Calculations on MgZnHfO4 in Cm with r²SCAN+rVV10 (remark: doubtful: it includes the strain energy of another functional's geometry) yield an E_form of -3.0 eV per atom.